Calculations on Tc on C's site in C (space group Fd-3m) (charge +1, spin 1, about Td symmetry, nucleus: C with 4 C at 1.52 to 1.54 Å, 5.06 Å from the atom with the most spin, mean of 12 alike) with r2SCAN on HSE06 geometries (remark: in a test radical the isotropic part was over 25% off the all-electron value) yield a ¹³C Fermi contact term a of 0.82 MHz and a b(¹³C) (where A∥ = a + 2b) of 0.19 MHz.
Calculations on an O atom (of a hydroxyl; neighbours Ga at 1.87 Å (which has 4 O), Ga at 2.19 Å (5 O); H at 0.972 Å; 0.97 Å from the defect) at interstitial H (charge +1; as a hydroxyl; nearest metals Ga at 2.3 Å, Ga at 2.8 Å, Ga at 2.9 Å, Zn at 2.9 Å and Ga at 3.1 Å) in a-Ga-Zn-O (cation ratio Ga:Zn = 5:1) with HSE06 ΔSCF on r2SCAN geometries (remark: a learned potential made the glass; without the cell's charged background, about 0.2 eV higher per unit of positive charge) yield an O 1s XPS binding energy shift vs. the mean over O atoms in the defect-free film of 1.41 eV.
Calculations on an O atom (neighbours Ga at 1.86 Å (which has 4 O), Ga at 1.89 Å (4 O), In at 2.17 Å (4 O); 2.4 Å from the defect) at an O vacancy (charge 0; the missing O was bonded to 2 In and 1 Ga; nearest metals In at 1.4 Å, In at 2.3 Å, Ga at 2.4 Å, In at 3.1 Å and Zn at 3.2 Å) in a-InGaZnO4 (cooling rate 3 K/ps) (spectral broadening 1 eV, measured ZnO peak used as the energy calibration standard) with r2SCAN with a full core hole (remark: such values missed their lab check; a learned potential made the glass) yield an onset energy of the oxygen K-edge NEXAFS spectrum at the 0.25 Mb level of 531.90 eV, a centroid energy of the O K-edge absorption spectrum between 528 and 548 eV of 538.71 eV, an oxygen K-edge absorption peak energy (1st of 3 peaks) of 535.8 eV, a position of the 2nd of 3 oxygen K-edge absorption peaks of 538.6 eV and an energy position of peak 3 of 3 in the O K-edge absorption spectrum of 546.4 eV.
With r2SCAN, we obtain for an O atom (bonded to 2 In and 1 Ga; 2.47 Å from the defect) at an O vacancy (charge 0; the missing O was bonded to 3 Ga; nearest metals Ga at 1.5 Å, Ga at 1.6 Å, Ga at 2.4 Å, In at 3.4 Å and Ga at 3.4 Å) in amorphous In-Ga oxide (In:Ga = 1:1) (remark: such values missed their lab check; a learned potential made the glass; the sign means little, as η is near 1) a C_Q (e²qQ/h) of ¹⁷O of 3.73 MHz and a ηQ of 0.91.
With rev-vdW-DF2//r2SCAN+rVV10, we obtain for O/4H-SiC(11-20) at 22.4 O per nm², starting from the bare surface (surface unit cell of 1.07 nm²) (remark: a lower structure may exist; a rebuilt layer, which a real surface needn't reach; r2SCAN+rVV10 missed its lab check on level shifts) a change in vacuum level on surface modification, aligned to the potential in the slab interior of 1.40 eV.
With RPBE ΔSCF on r2SCAN+rVV10 geometries, we obtain for a Hf atom (bonded to 4 Cl, and to 5 Cu of the surface) of intact adsorbed HfCl4 on bare Cu(100) (coverage 0.99 per nm²) (remark: not checked against measurements; less sure for a transition metal in a compound) an EB(Hf 4f7/2) + Φ(adsorbate-free surface) − EB(Hf 4f7/2 of Hf bonded to 4 Cl in gas-phase HfCl4) of -3.73 eV.
Calculations on AlN:Ca,Sn (25 and 25 cat%, respectively), layered hexagonal structure with the layers fixed flat (σ = 0, single SQS configuration, Al24Ca12Sn12N48) with r2SCAN+rVV10 (remark: not checked against measurements) yield an energy referenced to the wurtzite polymorph of 204.5 meV per formula unit.
With PBEsol, we obtain for the band of the antisymmetric deformation of CH3 bonded to N (mixed with the umbrella of CH3 bonded to N; 17 modes per cell) at the reacting site after the step Hf(NMe2)4 → Hf(NMe2)3* + NMe2* on bare GaN(10-10) (1.0 nm² cell) (remark: the product may have lower forms) an intensity-weighted ⟨ν̃_harm⟩ of 1406 cm-1.
Calculations on a defect pair of a Mg-on-Al substitution and a Hf-on-Al substitution in α-Al2O3 (space group R-3c, no. 167) (charge +1, spin 1/2, about C1 symmetry, nucleus: O with 3 Al at 1.86 to 1.95 Å and 1 Mg at 2.10 Å, 2.71 Å from the atom with the most spin) with PBEsol on HSE06 geometries yield an isotropic hyperfine interaction with the oxygen-17 nucleus of -1.76 MHz, an anisotropic part b of the ¹⁷O hyperfine interaction (A∥ = a_iso + 2b) of -5.26 MHz, a ¹⁷O nuclear quadrupole coupling e²Qq/h of 2.77 MHz and a local spin population from Voronoi analysis of 0.031 electrons.
Calculations on CO adsorption on CoAl(110) terminated by both Al and Co, bearing 6.6 preadsorbed CO per nm² (0.91 nm² surface supercell) with r2SCAN+rVV10//rev-vdW-DF2 (remark: the same calculation in rev-vdW-DF2 missed its lab check on clean surfaces; the slab's lower magnetic state isn't used) yield an adsorption energy E_ads (negative = bound) of -1.98 eV and an adsorption energy penalty vs. the clean surface (positive = weaker binding) of 0.55 eV.
Calculations on a defect pair of a Ti-on-Hf substitution and a S-on-O substitution in m-HfO2 (charge -2, spin 1, on the O site with 3 Hf at a mean 2.08 Å, about C1 symmetry, nucleus: O with 3 Hf at 2.10 to 2.19 Å and 1 Ti at 2.28 Å, 2.28 Å from the atom with the most spin) with r2SCAN on HSE06 geometries (remark: the sign means little, as η is near 1) yield a ¹⁷O nuclear quadrupole coupling e²Qq/h of -0.68 MHz.
With r2SCAN on r2SCAN+rVV10 geometries, we obtain for the reaction Ge-Ge + H2S → Ge-SH + H-Ge of one molecule with one Ge-Ge bond in amorphous-phase GeSe (averaged over 3 representative bonds) (remark: barely checked against measurements; a learned potential made the glass; probably about 0.2 eV too low, to judge by coupled cluster on molecules; many such bonds gave no path; at some sites the attacked bond doesn't fully break; at some sites it includes the molecule's move from another atom, where it may react more easily) a barrier height from the molecule's lowest-energy configuration adjacent to the bond of 0.71 eV.
With HSE06+rVV10 on r2SCAN+rVV10 geometries, we obtain for one Cd atom on free-standing monolayer 1H-MoTe2 with one Te vacancy in the upper face (remark: not checked against measurements; assumes that the spin changes freely) a crossing barrier from the upper face to the lower face, with the landed adatom as initial state of 3.33 eV and a crossing barrier from the lower face to the upper face, with the landed adatom as initial state of 1.69 eV.
With PBEsol, we obtain for the band of the Ge-H stretch of GeH3 bonded to Si (the higher in wavenumber of 2 such; one mode per cell) at the reacting site after the step GeH4(g) → GeH3* + H* (at the two atoms of one dimer (bare Si and bare Sn)) on clean Si(001)-2×1 (2.4 nm² cell) (remark: the product may have lower forms) a mean length of the bonds involved in the stretch of 1.537 angstrom.
Calculations on wurtzite AlN with 16.7% Be and 16.7% Sn on the cation sublattice (unstressed, one Al32Be8Sn8N48 SQS, uniform polarity inversion across the flat-layer hexagonal state) with PBEsol (remark: not checked against measurements) yield a polarization switching barrier of 265.3 meV per formula unit, a reaction energy of polarization switching, E_final − E_initial, without dopant rearrangement of -2.7 meV per formula unit and a Ps along c (ΔP/2) of 133.2 μC/cm².
With PBEsol on rescaled r2SCAN geometries, we obtain for a substrate-free layer, 1.28 nm thick, parallel to the (100) plane of NiSi (space group Pnma, no. 62) (atomic layers: 20, termination: Si on Ni (both surfaces), as-cut outer layer spacing: 0.87 Å, adsorbate: H (ordered, top surface), coverage: 5.4 atoms/nm², temperature: 300 K, current direction: [001]) (remark: not checked against measurements) a ballistic-limit G/W (chemical potential shift Δμ = -0.2 eV) of 5.56 G₀/nm, a ballistic-limit G/W (chemical potential shift Δμ = -0.1 eV) of 5.61 G₀/nm, a ballistic-limit G/W (chemical potential shift Δμ = +0.1 eV) of 5.27 G₀/nm and a ballistic-limit G/W (chemical potential shift Δμ = +0.2 eV) of 6.63 G₀/nm.
With HSE06, we obtain for a defect pair of an Y-on-Al substitution and a B-on-Al substitution in wurtzite AlN (space group P63mc, no. 186) (most favourable atomic arrangement for each defect charge) (remark: not checked against measurements) a lowest principal value of the defect elastic dipole, q = -1, Fermi energy at the valence-band maximum (expansion positive) of -3.3 eV, a middle principal elastic dipole moment at charge -1, Fermi level at VBM (sign convention: positive expands the crystal) of 10.6 eV and a maximum principal elastic dipole, charge -1, EF − E_VBM = 0 (positive for expansion) of 29.4 eV.
Calculations on the gas-phase reaction Ta(CH3O)(CH3)2Cl2 + CH3OH → Ta(CH3O)2(CH3)Cl2 + CH4 with ωB97X-D3(BJ) yield an activation entropy at 298 K and 1 bar relative to the separated reactants on the singlet surface of -190.1 J/(mol K) and a ZPE contribution to ΔH‡ relative to the separated reactants on the singlet surface of -1.6 kJ mol⁻¹.
Calculations on a freestanding 0.48-nm-diameter nanowire oriented along the [001] direction of W2N (space group I41/amd, no. 141) (longitudinal transport at 300 K, one 12-atom W8N4 unit per period) with PBEsol on rescaled r2SCAN geometries (remark: not checked against measurements; functionals differ widely on its moments; gapped, so only thermal carriers conduct and the value is very unsure) yield a G_ball of 0.873 G₀, a ballistic conductance normalised to cross-sectional area of 0.370 ×10¹⁵ S/m², a per-area ballistic conductance ratio (G/A)/(G/A)_bulk of 0.497, a conductivity relative to bulk at the same constant relaxation time of 0.151 and a ballistic conductance fraction max(G↑, G↓)/(G↑ + G↓) of 50 %.
With r2SCAN+rVV10, we obtain for the reaction O-Ti(NMe2)3* + H2O → O-Ti(NMe2)2(OH)* + HNMe2 (co-reactant's ligand exchange; following O-H* + Ti(NMe2)4 → O-Ti(NMe2)3* + HNMe2; the grafted Ti is bonded to two O of the surface) on hydroxylated m-ZrO2(-111) with 4.5 bridging OH per nm² (1.33 nm² surface cell) a zero-point energy correction to the activation barrier from the adsorbed state of -0.11 eV, a zero-point energy of the transition state relative to that of the isolated reactants of 0.01 eV, a zero-point energy correction to the adsorption energy before reaction of 0.12 eV and a change in zero-point energy from isolated reactants to isolated products of 0.05 eV.
With PBE0-D3(BJ)/SMD//B3LYP-D4, we obtain for the Si etch reaction in which HF(aq) and H3O⁺(aq) cleave the Si-Si bond of the model cluster SiH(OH)2-SiH3 (1 M pre-complexed etchant, +3 explicit H2O, associative route, alternative to the lowest route found) (remark: this method missed its lab check) an activation free energy at 25 °C (largest rise from the reactants or any earlier minimum) of 102.3 kJ mol⁻¹.
With ωB97X-D3(BJ), we obtain for the gas-phase protolysis Mo(N(CH3)2)4 + HCOOH → Mo(N(CH3)2)3(HCOO) + HN(CH3)2 a new Mo–O bond length in the first product of 2.11 angstrom, a Mayer bond order between the newly bonded Mo and O atoms in the first product of 0.86, a Hirshfeld partial charge on the Mo atom of the first product of 0.66 e, a length of the newly formed H–N bond in the second product of 1.01 angstrom and a Mayer's bond order for the new hydrogen-nitrogen bond in the second-listed product of 0.98.
With r2SCAN, we obtain for an O atom (bonded to 3 In and 1 Ga; 3.04 Å from the defect) at interstitial H (charge -1; as a hydroxyl; nearest metals Ga at 2.4 Å, In at 2.6 Å, In at 2.7 Å, In at 2.8 Å and In at 2.9 Å) in amorphous In-Ga oxide (In:Ga = 3:1) (remark: not checked against measurements; a learned potential made the glass; metals trap two of the electrons, and in HSE06 such forms are almost never as stable as charge +1; includes a lasting rearrangement of the glass; without the cell's charged background, about 0.2 eV higher per unit of positive charge; with the core hole its sign may differ) an O 1s binding energy shift without final-state effects, relative to the O average in the defect-free film of 0.22 eV and an initial-state ΔBE(O 1s) vs. the same atom without the defect of 0.43 eV.
With r2SCAN+rVV10, we obtain for rhodium (111) surface, bare before adsorption, with 1.3 × 10¹⁴ Cl atoms/cm² adsorbed (surface unit cell of 0.75 nm²) (remark: from a provisional projection; its electronic state is in doubt; r2SCAN+rVV10's magnetism here may be an artefact) an initial mean ICOHP of intact Rh–Rh backbonds, surface Rh later bonded to 1 added Cl of -1.27 eV and a mean ICOHP of the intact Rh–Rh back bonds after modification, for surface Rh bonded to 1 added Cl of -1.18 eV.